Computed values

| Formula | Symmetry | System | Method | Remark | Zr-91 spin-dipolar hyperfine constant A$_{dip}$ (A∥ = A$_{iso}$ + 2A_dip) [MHz] |
|---|---|---|---|---|---|
| monoclinic ZrO$_2$ | P2$_1$/c, no. 14 | Zr interstitial, charge +3, spin 1/2, about C1 symmetry, nucleus: Zr with 7 O at 2.01 to 2.26 Å, 2.96 Å from the atom with the most spin | r²SCAN on HSE06 geometries | hardly checked against measurements for such a metal; the orbital term is left out, and may be large; the isotropic part lacks core polarization; in a test radical the isotropic part was over 25% off the all-electron value | -1.20 |
| ordered Hf$_{0.5}$Zr$_{0.5}$O$_2$ | Pc, no. 7 | Si-on-Hf substitution, polar orthorhombic phase, Hf and Zr in alternate (001) planes, charge +1, spin 1/2, about C1 symmetry, nucleus: Zr with 7 O at 2.10 to 2.22 Å, 2.14 Å from the atom with the most spin | PBEsol on HSE06 geometries | the isotropic part lacks core polarization | 0.36 |